Computed values

Si(100)-(2×1), with one H on each dimer atom, reaction Si-H* + Sn(iPr)(NMe2)3 → Si-Sn(iPr)(NMe2)2* + HNMe2 (ligand exchange on a hydrogen-ended surface), 1.18 nm² cell; HSE06-D3(BJ)//r²SCAN+rVV10 with a ωB97M-V cluster correction (remark: not checked against measurements); adsorption energy prior to reaction (negative values indicate binding) -0.75 eV; overall reaction energy ΔE (isolated reactants → isolated products) -0.96 eV; ΔE (separated reactants → adsorbed products, before desorption) -0.51 eV
Ga$_{2}$O$_{3}$ (amorphous), O atom (neighbours Ga at 1.85 Å (which has 4 O), Ga at 1.88 Å (4 O), Ga at 1.92 Å (5 O)), quenched sample no. 8, free of defects, convolved with a 1 eV broadening function, energies calibrated on the observed peak of ZnO; r²SCAN with a full core hole (remark: not checked against measurements; a learned potential made the glass); maximum cross-section σ$_{max}$ of the 1st of 4 O K-edge absorption peaks 1.09 Mb; cross section at the 2nd of 4 maxima in the O K-edge NEXAFS 1.10 Mb; absolute height of the 3rd of 4 oxygen K-edge absorption peaks 1.09 Mb; σ$_{peak}$ (O K-edge, peak 4 of 4) 0.32 Mb
amorphous mixed oxide of indium, gallium and zinc in the atomic proportions 5:1:3, In atom (with a share of the trapped electrons; neighbours O at 2.14, 2.26, 2.28, 2.34 and 2.39 Å; nearest metal In at 2.86 Å; 2.01 Å from the defect) at an O vacancy holding one H (charge -1; as H on metal; the missing O was bonded to 3 In and 1 Zn; nearest metals In at 2.0 Å, In at 2.0 Å, Zn at 2.3 Å, In at 2.5 Å and In at 3.7 Å); LAK ΔSCF on r²SCAN geometries (remark: not checked against measurements; a learned potential made the glass; it may ionize in a larger cell; metals trap two of the electrons, and in HSE06 such forms are almost never as stable as charge +1; without the cell's charged background, about 0.2 eV higher per unit of positive charge); In 3d chemical shift in binding energy, referenced to the average of all In sites in the defect-free film -0.51 eV
Ge(100) 2×1 with both atoms of every dimer bearing one H, etch step (*Ge)2(*GeH)GeI + I(g) → (*Ge)(*GeH)GeI2 + *Ge• (I• breaking the Ge-Ge back bond), surface area of 1.28 nm² per cell; HSE06-D3(BJ)//r²SCAN+rVV10 (remark: not checked against measurements; without the halogen atom's spin-orbit coupling); pre-reaction adsorption energy, negative for a bound state -0.68 eV